{"formula": "Fe4SnSe3S2", "sg": "P21/m", "xc": "r2SCAN+rVV10", "largest atomic moment [μB]": 3.11, "magnetisation [T]": 0.00, "size of the spin polarisation at Fermi level [%]": 0.00}
{"formula": "Sr2YSnN3", "sg": "P21/m", "xc": "r2SCAN", "volume [Å³/atom]": 18}
{"formula": "MgBe6C2N2", "sg": "R-3m", "xc": "r2SCAN", "density [g/cm³]": 2.76, "energy above competing phases [meV/atom]": 12, "cohesive energy [eV/atom]": 5.18}
{"formula": "BaCuGaP2", "sg": "Cccm", "xc": "r2SCAN", "energy of formation [eV/atom]": -0.7}
{"formula": "HfMoMn4", "sg": "F-43m", "xc": "PBEsol", "shear modulus [GPa]": 87, "Young's modulus [GPa]": 235}
{"formula": "Y2ZnRuO6", "sg": "P21/m", "xc": "r2SCAN", "density [g/cm³]": 5.88, "energy above competing phases [meV/atom]": 69, "cohesive energy [eV/atom]": 5.89}
{"formula": "SbS2", "sg": "C2/m", "case": "no spin", "xc": "r2SCAN+rVV10", "volume [Å³/atom]": 25}
{"formula": "NbFeNiAs", "sg": "P21", "xc": "r2SCAN+rVV10", "largest atomic moment [μB]": 2.51, "magnetisation [T]": 0.00, "size of the spin polarisation at Fermi level [%]": 0.00, "lead of parallel spins over the best other order [meV per magnetic atom]": -75}
{"formula": "Ba(VO)2F8·H2O", "sg": "Fdd2", "case": "start: r²SCAN", "xc": "derived from DFT (r2SCAN)", "band gap of the r2SCAN run from which G0W0 starts [eV]": 2.95}
{"formula": "Mn3RuSi", "sg": "P212121", "case": "element: N", "xc": "r2SCAN", "mean binding energy of N in the voids [eV]": 1.19, "swelling on filling with N [%]": 1.8, "energy above rivals once filled with N [meV per atom]": 39, "size of the change of volume for each N atom added [Å³]": 1.3}
{"formula": "SrRhCu", "sg": "Imma", "xc": "r2SCAN", "bulk modulus [GPa]": 90}
{"formula": "HgNbSe3", "sg": "P1", "xc": "r2SCAN+rVV10", "volume [Å³/atom]": 26}